ordered Hf$_{0.5}$Zr$_{0.5}$O$_{2}$ (P2$_{1}$, No. 4), Mg substituting for Zr, atomically ordered alloy by DD-RSH-CAM (remark: a further charge may be stable) → upper limit of the stable charge-state range 0.00 e, minimum stable charge state -2 e
alpha-trisilicon tetranitride (P31c, No. 159), Er substituting for Si, 6c Wyckoff site, 4 N neighbors, mean distance 1.74 Å by r2SCAN with HSE06 band edges (remark: this method missed its lab check) → upper limit of the stable charge-state range 1 e, minimum stable charge state -1 e
ZnTe (F-43m), O on Te's site by HSE06 (remark: a further charge may be stable) → upper limit of the stable charge-state range 0.00 e, minimum stable charge state -2 e
Si2ON2 (Cmc21), interstitial Co by DD-RSH-CAM (remark: a lower state may be missing; a charge may not be stable; the carriers may be the host's own; this method missed its lab check) → upper limit of the stable charge-state range 3 e
rutile titanium(IV) oxide, Br substituting for O by DD-RSH-CAM (remark: a further charge may be stable; this method missed its lab check) → upper limit of the stable charge-state range 1 e, minimum stable charge state 0.00 e
tetragonal germanium(IV) oxide, Si substituting for Ge by r2SCAN with HSE06 band edges → upper limit of the stable charge-state range 1 e, minimum stable charge state 0.00 e
zinc-blende gallium(III) antimonide, Mo in an interstitial position by DD-RSH-CAM (remark: a lower state may be missing; a charge may not be stable; this method missed its lab check) → upper limit of the stable charge-state range 2 e
CuAu-ordered GaAlAs2 (P-4m2), Ti on Ga's site, an ordered alloy by DD-RSH-CAM (remark: this method missed its lab check) → upper limit of the stable charge-state range 1 e, minimum stable charge state -1 e
4H-SiC (P63mc), Sb on C's site, on the 2b site with 4 Si neighbours at a mean 1.88 Å by r2SCAN with HSE06 band edges (remark: a further charge may be stable; this method missed its lab check) → upper limit of the stable charge-state range 1 e, minimum stable charge state 0.00 e
Pb2ZrTiO6 (R3m), Hf on Pb's site, on the 3a site with 9 O neighbours at a mean 2.77 Å by r2SCAN with HSE06 band edges (remark: a lower state may be missing; a further charge may be stable) → upper limit of the stable charge-state range 2 e, minimum stable charge state 0.00 e
zinc-blende Ge$_{0.5}$Si$_{0.5}$, La substituting for Ge by HSE06 (remark: not checked against measurements) → upper limit of the stable charge-state range 1 e, minimum stable charge state -1 e
rutile SnO2 (P42/mnm), Ta on Sn's site by DD-RSH-CAM (remark: a further charge may be stable; this method missed its lab check) → upper limit of the stable charge-state range 1 e, minimum stable charge state 0.00 e
cubic Sc2O3 (Ia-3), As on Sc's site, on the 8a site with 6 O neighbours at a mean 2.12 Å by HSE06 (remark: a further charge may be stable) → upper limit of the stable charge-state range 2 e, minimum stable charge state 0.00 e
monoclinic ZrO2 (P21/c), La on Zr's site by r2SCAN with HSE06 band edges (remark: this method missed its lab check) → upper limit of the stable charge-state range 1 e, minimum stable charge state -1 e
ordered In$_{0.75}$Al$_{0.25}$As (P-43m, No. 215), Cl in an interstitial position, atomically ordered alloy by HSE06 (remark: a lower state may be missing; this method missed its lab check) → upper limit of the stable charge-state range 1 e, minimum stable charge state -1 e
h-boron nitride (P6$_{3}$/mmc, No. 194), Cr in an interstitial position by r2SCAN+rVV10 with HSE06 band edges (remark: a lower state may be missing) → upper limit of the stable charge-state range 2 e, minimum stable charge state -1 e